Calculated properties

According to PBEsol on rescaled r2SCAN geometries, a free-standing [100] nanowire (d = 0.64 nm) of orthorhombic Ni1 Si1 (space group Pnma) (14-atom Ni7Si7 repeat unit, axial transport at 300 K) (remark: not checked against measurements; partly reconstructed from the ideal cut; functionals differ widely on its moments) has a ballistic conductance of 1.96 G₀, a ballistic conductance per cross-sectional area of 0.469 ×10¹⁵ S/m², a ratio to the bulk's ballistic conductance per area of 0.716 and a ratio to the bulk's conductivity (at the same constant relaxation time) of 0.190. At the r²SCAN level, a free-standing [100] nanowire (d = 1.27 nm) of cubic W (space group Im-3m) (25 atoms per unit cell, T = 300 K, transport along the wire axis) (remark: not checked against measurements) shows a ballistic conductance (Fermi level shifted by -0.2 eV) of 19.3 G₀, a ballistic conductance (Fermi level shifted by -0.1 eV) of 21.1 G₀, a ballistic conductance (Fermi level shifted by +0.1 eV) of 14.2 G₀ and a ballistic conductance (Fermi level shifted by +0.2 eV) of 15.0 G₀. At the PBEsol + non-self-consistent spin-orbit coupling on rescaled r2SCAN geometries level, a free-standing [110] nanowire (d = 0.96 nm) of tetragonal As1 Nb1 (space group I4_1md) (20-atom Nb10As10 repeat unit, axial transport at 300 K) (remark: not checked against measurements; partly reconstructed from the ideal cut) shows a ballistic conductance of 3.63 G₀, a ballistic conductance per cross-sectional area of 0.396 ×10¹⁵ S/m², a ratio to the bulk's ballistic conductance per area of 7.56 and a ratio to the bulk's conductivity (at the same constant relaxation time) of 5.68. According to RPBE on rescaled r2SCAN geometries, a free-standing [001] nanowire (d = 0.77 nm) of tetragonal Si2 W1 (space group I4/mmm) (27-atom W9Si18 repeat unit, axial transport at 300 K) (remark: not checked against measurements; the k-mesh may miscount a channel; run without spin, though it may be magnetic) has a ballistic conductance of 8.26 G₀, a ballistic conductance per cross-sectional area of 1.35 ×10¹⁵ S/m², a ratio to the bulk's ballistic conductance per area of 9.49 and a ratio to the bulk's conductivity (at the same constant relaxation time) of 6.10. According to PBEsol on rescaled r2SCAN geometries, a free-standing [111] nanowire (d = 0.45 nm) of cubic Rh1 Si1 (space group P2_13) (10-atom Rh5Si5 repeat unit, axial transport at 300 K) (remark: not checked against measurements; partly reconstructed from the ideal cut; very sensitive to the Fermi level) has a ballistic conductance of 1.27 G₀, a ballistic conductance per cross-sectional area of 0.626 ×10¹⁵ S/m², a ratio to the bulk's ballistic conductance per area of 6.10 and a ratio to the bulk's conductivity (at the same constant relaxation time) of 7.20. According to RPBE on rescaled r2SCAN geometries, a free-standing [110] nanowire (d = 0.76 nm) of cubic Cu (space group Fm-3m) (10 atoms per unit cell, T = 300 K, transport along the wire axis) (remark: not checked against measurements) has a ballistic conductance (Fermi level shifted by -0.2 eV) of 7.94 G₀, a ballistic conductance (Fermi level shifted by -0.1 eV) of 8.00 G₀, a ballistic conductance (Fermi level shifted by +0.1 eV) of 7.99 G₀ and a ballistic conductance (Fermi level shifted by +0.2 eV) of 7.80 G₀. According to RPBE on rescaled r2SCAN geometries, a free-standing [110] nanowire (d = 0.73 nm) of cubic Au (space group Fm-3m) (7 atoms per unit cell, T = 300 K, transport along the wire axis) (remark: not checked against measurements) has a ballistic conductance (Fermi level shifted by -0.2 eV) of 4.99 G₀, a ballistic conductance (Fermi level shifted by -0.1 eV) of 5.00 G₀, a ballistic conductance (Fermi level shifted by +0.1 eV) of 5.51 G₀ and a ballistic conductance (Fermi level shifted by +0.2 eV) of 6.02 G₀. At the r²SCAN level, a free-standing [111] nanowire (d = 1.68 nm) of cubic Al3 Sc1 (space group Pm-3m) (92-atom Al69Sc23 repeat unit, axial transport at 300 K) (remark: not checked against measurements; the k-mesh may miscount a channel) shows a ballistic conductance (Fermi level shifted by -0.2 eV) of 6.46 G₀, a ballistic conductance (Fermi level shifted by -0.1 eV) of 5.72 G₀, a ballistic conductance (Fermi level shifted by +0.1 eV) of 5.45 G₀ and a ballistic conductance (Fermi level shifted by +0.2 eV) of 5.45 G₀.